Simulation summary

## amorphous SiOCN with 11% H and one added Cu atom, defect charge 0, ensemble average over cells
PBEsol on r2SCAN geometries results
remark: not checked against measurements; the glass is a bond-switching model
energy barrier to migrate 10 Å from the most stable site: 1.67 eV

## Na atom inserted into amorphous GeO2, defect charge +1, ensemble average over cells
r2SCAN+rVV10 on r2SCAN geometries results
remark: not checked against measurements; a learned potential made the glass
energy barrier to migrate 10 Å from the most stable site: 0.46 eV

## an extra Sb atom in organosilicate glass (SiCOH) with CH2 as a quarter of its bridges, charge 0, mean over cells
PBEsol on r2SCAN geometries results
remark: not checked against measurements; the glass is a bond-switching model; a lower path may be missing; an electronic state is unsure
energy barrier to migrate 10 Å from the most stable site: 1.82 eV

## Cu atom inserted into amorphous WO3, defect charge +2, ensemble average over cells
r2SCAN+rVV10 on r2SCAN geometries results
remark: not checked against measurements; a learned potential made the glass; a lower path may be missing
energy barrier to migrate 10 Å from the most stable site: 1.88 eV

## Al atom inserted into amorphous Nb2O5, defect charge +3, ensemble average over cells
HSE06 on r2SCAN geometries results
remark: not checked against measurements; a learned potential made the glass
energy barrier to migrate 10 Å from the most stable site: 2.09 eV

## an extra Cu atom in amorphous Sc2O3, charge +1, mean over cells
PBEsol on r2SCAN geometries results
remark: not checked against measurements; a learned potential made the glass
energy barrier to migrate 10 Å from the most stable site: 1.29 eV

## Ru atom inserted into amorphous Ta3N5, defect charge +2, ensemble average over cells
r2SCAN+rVV10 on r2SCAN geometries results
remark: not checked against measurements; a learned potential made the glass
energy barrier to migrate 10 Å from the most stable site: 3.15 eV

## Mo atom inserted into amorphous Si4O5N2, defect charge +1, ensemble average over cells
PBEsol on r2SCAN geometries results
remark: not checked against measurements; a learned potential made the glass; a saddle is unconfirmed; an electronic state is unsure
energy barrier to migrate 10 Å from the most stable site: 2.33 eV

## gallium interstitial in hydrogenated SiCN glass, 39 at.% hydrogen, defect charge 0, ensemble average over cells
r²SCAN results
remark: not checked against measurements; the glass is a bond-switching model; a lower path may be missing; charge or spin leaves the guest in some cells
energy barrier to migrate 10 Å from the most stable site: 1.76 eV

## interstitial Al in phosphosilicate glass, one P to every eight Si, defect charge 0, ensemble average over cells
HSE06 on r2SCAN geometries results
remark: not checked against measurements; the glass is a bond-switching model; a saddle is unconfirmed; charge or spin leaves the guest in some cells; a lower path may be missing
energy barrier to migrate 10 Å from the most stable site: 6.17 eV

## Ru atom inserted into amorphous Nb2O5, defect charge +3, ensemble average over cells
DD-PBE0 on r2SCAN geometries results
remark: not checked against measurements; a learned potential made the glass
energy barrier to migrate 10 Å from the most stable site: 2.29 eV

## an extra Ga atom in amorphous Si3N4, charge +1, mean over cells
r²SCAN results
remark: not checked against measurements; a learned potential made the glass; an electronic state is unsure; the guest binds to a flaw of the glass in some cells; a lower path may be missing
energy barrier to migrate 10 Å from the most stable site: 4.60 eV

## an extra Ru atom in organosilicate glass (SiCOH) with CH2 as a quarter of its bridges, charge 0, mean over cells
r2SCAN+rVV10 on r2SCAN geometries results
remark: not checked against measurements; the glass is a bond-switching model
energy barrier to migrate 10 Å from the most stable site: 1.82 eV

## interstitial Mo in phosphosilicate glass, one P to every eight Si, defect charge +1, ensemble average over cells
r2SCAN+rVV10 on r2SCAN geometries results
remark: not checked against measurements; the glass is a bond-switching model; an electronic state is unsure; a lower path may be missing
energy barrier to migrate 10 Å from the most stable site: 2.19 eV

## an extra Co atom in borosilicate glass with four B to 15 Si, charge 0, mean over cells
HSE06 on r2SCAN geometries results
remark: not checked against measurements; the glass is a bond-switching model; an electronic state is unsure
energy barrier to migrate 10 Å from the most stable site: 1.31 eV

## an extra Al atom in amorphous TiSi2O6, charge +3, mean over cells
HSE06 on r2SCAN geometries results
remark: not checked against measurements; a learned potential made the glass
energy barrier to migrate 10 Å from the most stable site: 3.02 eV

## an extra Al atom in amorphous SrTiO3, charge +3, mean over cells
HSE06 on r2SCAN geometries results
remark: not checked against measurements; a learned potential made the glass; a lower path may be missing
energy barrier to migrate 10 Å from the most stable site: 2.80 eV

## Sn atom inserted into amorphous Si3N4, defect charge 0, ensemble average over cells
r²SCAN results
remark: not checked against measurements; a learned potential made the glass; the guest binds to a flaw of the glass in some cells; may be too low, as a lower state was found; an electronic state is unsure; a lower path may be missing
energy barrier to migrate 10 Å from the most stable site: 6.03 eV

## an extra Li atom in amorphous sp²-bonded BN, charge +1, mean over cells
HSE06 on r2SCAN geometries results
remark: not checked against measurements; the glass is a bond-switching model
energy barrier to migrate 10 Å from the most stable site: 1.48 eV

## single Mg interstitial in bond-switching amorphous SiO2 of ordinary density, defect charge +2, ensemble average over cells
r2SCAN+rVV10 on r2SCAN geometries results
remark: not checked against measurements; the glass is a bond-switching model
energy barrier to migrate 10 Å from the most stable site: 1.18 eV

## Ir atom inserted into amorphous Si3N4, defect charge 0, ensemble average over cells
r²SCAN results
remark: not checked against measurements; a learned potential made the glass; the guest binds to a flaw of the glass in some cells
energy barrier to migrate 10 Å from the most stable site: 4.01 eV

## borosilicate glass with four B for every 15 Si, containing one interstitial Cu atom, defect charge 0, ensemble average over cells
HSE06 on r2SCAN geometries results
remark: not checked against measurements; the glass is a bond-switching model
energy barrier to migrate 10 Å from the most stable site: 0.43 eV

## interstitial Cu in organosilicate glass (SiCOH) with a methyl-to-Si ratio of 1, defect charge +1, ensemble average over cells
r2SCAN+rVV10 on r2SCAN geometries results
remark: not checked against measurements; the glass is a bond-switching model; a saddle is unconfirmed
energy barrier to migrate 10 Å from the most stable site: 0.99 eV

## an extra Na atom in amorphous SiBCN with 8% H, charge +1, mean over cells
r2SCAN+rVV10 on r2SCAN geometries results
remark: not checked against measurements; the glass is a bond-switching model; the guest binds to a flaw of the glass in some cells
energy barrier to migrate 10 Å from the most stable site: 0.99 eV